DFT results

| formula | space group | system | method | largest local magnetic moment (spin contribution) [μ_B] | strain energy [meV per atom] | σ (uniaxial, tension positive) [GPa] |
|---|---|---|---|---|---|---|
| monoclinic InGaAlVAs₄ | Pm | under uniaxial strain of +0.8% in the [100] direction | HSE06 | 1.980 | 0.416 | 0.685 |